- La3MnO6 (Cmc2_1, #36): r2SCAN+U volume 15.9 Å³ per atom
- Ba2CaYCo8O14 (P1, #1): r2SCAN+U volume 13.6 Å³ per atom
- Ba2RhRuO6 (C2/m, #12): r²SCAN volume 13.8 Å³ per atom
- Cs4KCr3Cl12 (I4/mmm, #139): r2SCAN+U+rVV10 volume 27.5 Å³ per atom
- RbKAl2Si2 (P4mm, #99): r²SCAN volume 26.2 Å³ per atom
- Gd3MgAlS7 (P6_3, #173): r²SCAN volume 21.3 Å³ per atom
- SrTi2Sb2O (P4/mmm, #123): r²SCAN volume 22.2 Å³ per atom
- NbMoGaC (P6_3mc, #186): r²SCAN volume 13.8 Å³ per atom
- YScAg (I4mm): r²SCAN volume 24.2 Å³ per atom
- Ra3U4O12 (C2/m): r2SCAN+U volume 18.2 Å³ per atom
- FrBO2 (R-3c, #167): r²SCAN volume 20.2 Å³ per atom
- MnInF3 (Pm-3m, #221): r2SCAN+U volume 15.2 Å³ per atom